First-principles data

[GGA-PBE] AuAgNaAs (C2/m, No. 12), 2/2 superlattice (remark: doubtful): density of states within about 0.4 eV of the Fermi energy = 0.137 states/eV per atom
[PET-MAD-S 1.6 (machine-learned potential)] SnHfH4 (R-3m, No. 166): stiffness matrix element C11 = 119.2 GPa, stiffness matrix element C12 = 73.91 GPa, stiffness matrix element C13 = 23.33 GPa, stiffness matrix element C33 = 89.92 GPa, stiffness matrix element C44 = -249.9 GPa, highest phonon frequency at q = 0 for the cell used in the calculation = 1369 cm⁻¹
[HSE] ScSbTe3, freestanding sheet, bilayer, 180° twist, Te on top of Te (remark: doubtful: the step to a band edge, which was taken from another method's bands, may not hold here): calculated VBM–CBM gap = 0.34 eV
[GGA-PBE] AuCsO (Cmcm, No. 63): formation energy per atom = -0.82 eV/atom